DFT results

We ran DFT-PBEsol on Ag2Mo2O8Pb [R-3m] and found that its hole mass (harmonic mean over directions) is 0.768 m_e.

We ran DFT-PBEsol on CdPb3Te4 [R-3m] and found that its volume is 31.7 Å³ per atom.

We ran MACE-MPA-0 (machine-learned potential) on Hg6S3Se2Te [R3m] and found that its elastic constant C44 is 11.53 GPa, its Poisson's ratio (Hill average) is 0.354, its longitudinal speed of sound in a polycrystal is 2.839 km/s, its transverse speed of sound in a polycrystal is 1.348 km/s and its elastic Debye temperature is 145.2 K.

We ran PET-OMat-S (machine-learned potential) on MnTiF6 [Fm-3m] (-1% biaxial strain in the (111) plane) and found that its energy relative to the unstrained cell is 0.475 meV/atom and its mean in-plane stress, positive in tension is -0.658 GPa.